First-principles data

crystal, space group, system, method, remark, result
SrPd2Si2, -, "(100) film, about 8 Å thick, with Pt for the outermost Pd", DFT-PBEsol, -, average DOS within approximately ±0.2 eV of the Fermi level 0.436 states/eV per atom
TaCuZn2, -, "(110)-oriented film, thickness ≈ 8 Å", LDA (VWN), -, average DOS within approximately ±0.2 eV of the Fermi level 0.454 states/eV per atom
ScHfAg(001) surface, Pnma, 6.0 Å thick, MACE-MPA-0 (machine-learned potential), -, specific surface energy 1.98 J m-2
BaTl2Cr2O8, R-3m, "neutral Tl-on-Cr antisite (TlCr), 26-atom simulation cell", DFT-HSE06, -, theoretical max. energy gap near EF 0.938 eV; theoretical energy of the lowest unoccupied state relative to the highest occupied state 0.122 eV
MgAgBi(001) surface, P4/nmm, 20.6 Å thick, DFT-r2SCAN, -, average DOS within approximately ±0.2 eV of the Fermi level 0.175 states/eV per atom
Co4Ni3(0001) surface, P63/m, 7.9 Å thick, HSEsol, -, average DOS within approximately ±0.2 eV of the Fermi level 0.261 states/eV per atom; spin polarisation near the Fermi level 2.03 %; max. atomic spin moment ms 2.147 Bohr magnetons
TaNiGe, Pnma, "(001) surface, 7.1 Å film", r²SCAN+rVV10, -, specific surface energy 2.86 J m-2
Ag2N2C2SO, Pm, -, MS0, doubtful: it includes the strain energy of another functional's geometry, formation enthalpy 0.10 eV/atom
Zr2Pt4S6AsSe5, P3m1, dopant pair: middle, r²SCAN+D3(BJ), doubtful: the result may have an error that comes from the set-up or the analysis, E(pair) − E(isolated defects) -0.087 eV
Y8GeAs3Te3, R-3m, "neutral Y vacancy (6-fold site), 30-atom cell", DFT-PBEsol, -, average DOS within approximately ±0.4 eV of the Fermi level 0.405 states/eV per atom
PtNi3(11-20) surface, R-3m, 3.9 Å thick, DFT-HSE06, -, work function Φ 4.53 eV
half-Heusler ThRhSb(110) surface, -, 11.7 Å thick, HSEsol, -, ionization potential (IP) 3.78 eV